DFT results

polar orthorhombic (Pca21) ZrO2 with Ta on 6.25% of the cation sites and N on 3.12% of the anion sites, unstressed, a single quasi-random Zr30Ta2O62N2 supercell, uniform P reversal in which polar and spacer layers trade places; DFT (r2SCAN) (remark: not checked against measurements); end-point energy difference of the switching path (final minus initial) at fixed dopant arrangement 10.7 meV per formula unit; spontaneous polarization Ps (half the switched charge along c) 51.8 μC cm⁻²
polar o-HfO2 with 6.25% of the cations replaced by Nd and 1.56% of the O sites left vacant as compensation, ε = +2% (biaxial), (111) film, Hf30Nd2O63 SQS supercell, uniform P reversal, spacer and polar layers trading places; DFT (r2SCAN) (remark: not checked against measurements); end-point energy difference of the switching path (final minus initial) at fixed dopant arrangement 11.2 meV per formula unit; spontaneous polarization Ps (half the switched charge along c) 38.2 μC cm⁻²
Pca2₁ Hf0.5Zr0.5O2 with La on 6.25% and Ta on 6.25% of the cation sites, (001)-oriented film at 0% epitaxial strain, biaxial, one Hf14Zr14La2Ta2O64 special quasirandom structure, uniform switching through the t-phase; DFT (r2SCAN) (remark: not checked against measurements); end-point energy difference of the switching path (final minus initial) at fixed dopant arrangement -7.4 meV per formula unit; spontaneous polarization Ps (half the switched charge along c) 48.6 μC cm⁻²
polar o-Hf0.5Zr0.5O2 with 6.25% of the cations replaced by Lu and 1.56% of the O sites left vacant as compensation, (111)-oriented film at 0% epitaxial strain, biaxial, one Hf15Zr15Lu2O63 special quasirandom structure, uniform switching through the t-phase; r2SCAN+rVV10 (remark: not checked against measurements); end-point energy difference of the switching path (final minus initial) at fixed dopant arrangement 10.8 meV per formula unit; spontaneous polarization Ps (half the switched charge along c) 49.5 μC cm⁻²; spontaneous polarisation normal to the film surface, Ps,⊥ 28.8 μC cm⁻²
Pca2₁ HfO2 with Ca on 3.12% and W on 3.12% of the cation sites, zero stress, one Hf30CaWO64 SQS supercell, coherent switching path through the t-phase; DFT (LDA) (remark: not checked against measurements); end-point energy difference of the switching path (final minus initial) at fixed dopant arrangement -2.9 meV per formula unit; spontaneous polarization Ps (half the switched charge along c) 56.5 μC cm⁻²
Pca2₁ HfO2 with Y on 3.12% and P on 3.12% of the cation sites, unstressed, a single quasi-random Hf30YPO64 supercell, uniform P reversal in which polar and spacer layers trade places; DFT (LDA) (remark: not checked against measurements); end-point energy difference of the switching path (final minus initial) at fixed dopant arrangement 4.7 meV per formula unit; spontaneous polarization Ps (half the switched charge along c) 46.9 μC cm⁻²
Pca2₁ Hf0.5Zr0.5O2 with Ge on 3.12% and Ti on 3.12% of the cation sites, unstressed, a single quasi-random Hf15Zr15GeTiO64 supercell, uniform P reversal in which polar and spacer layers trade places; DFT (LDA) (remark: not checked against measurements); end-point energy difference of the switching path (final minus initial) at fixed dopant arrangement -1.3 meV per formula unit; spontaneous polarization Ps (half the switched charge along c) 53.0 μC cm⁻²
Pca2₁ Hf0.5Zr0.5O2 with Sc on 12.5% and Mo on 6.25% of the cation sites, unstressed, a single quasi-random Hf13Zr13Sc4Mo2O64 supercell, uniform P reversal in which polar and spacer layers trade places; DFT-PBEsol (remark: not checked against measurements); end-point energy difference of the switching path (final minus initial) at fixed dopant arrangement 0.6 meV per formula unit; spontaneous polarization Ps (half the switched charge along c) 48.9 μC cm⁻²
polar orthorhombic (Pca21) Hf0.5Zr0.5O2 with Y on 3.12% of the cation sites and P on 3.12% of the cation sites, stress-free, one quasi-random Hf15Zr15YPO64 cell, uniform polarization reversal with the polar and spacer layers swapping roles; r2SCAN+rVV10 (remark: not checked against measurements); end-point energy difference of the switching path (final minus initial) at fixed dopant arrangement 29.3 meV per formula unit; spontaneous polarization Ps (half the switched charge along c) 47.8 μC cm⁻²